compound	symmetry	system	theory	remark	result
niobium arsenide (NbAs)	I41md	unsupported (100) film with a thickness of 0.69 nm, made, 4 atomic layers, with 2.4 H atoms/nm² adsorbed in an ordered layer on the top face	PBEsol on rescaled r2SCAN geometries	not checked against measurements	adsorption energy per H atom (against ½ H2, negative if bound, without zero-point energy) -1.37 eV
neutral Ca atom interacting with a neutral Hf atom in vacuum	-	lowest electronic state found, classical scattering by the repulsive part of the potential, Ca striking Hf at rest, by laboratory energy	scalar-relativistic r2SCAN	not checked against measurements	nuclear stopping cross section (at 122 eV) 156 eV Å²; nuclear stopping cross section (at 367 eV) 288 eV Å²; nuclear stopping cross section (at 1225 eV) 522 eV Å²; nuclear stopping cross section (at 3674 eV) 821 eV Å²
α-quartz SiO2	P3221	C on O's site next to interstitial H, charge -1, C1 symmetry, local vibrational mode: the 2nd highest of 2, a bend or wag of H across its bond to C, in a phonon gap	DFT-r2SCAN	its lab check passed, but had no case like this	harmonic wavenumber 927 cm-1; harmonic wavenumber (¹³C in place of ¹²C at the defect's C) 926 cm-1
bilayer of WSSe (Se-W-S from the bottom) on MoSSe (S-Mo-Se from the bottom) in AbA AcA stacking	-	sites lettered from the bottom, anions in capitals, strained to a common lattice	rev-vdW-DF2	not checked against measurements; sensitive to the choice of valence shells	energy relative to AbA BaB stacking 71.19 meV per unit cell; interlayer spacing between the facing atomic planes 3.765 Å